Calculated properties

Q: What does HSE06 give for monoclinic NiMoFe2Ta2 (space group C2/m) (remark: doubtful)?
A: The formation energy referenced to the R-3m phases of Ta2Fe3Ni and Ta2Mo3Ni is 23.10 meV per atom.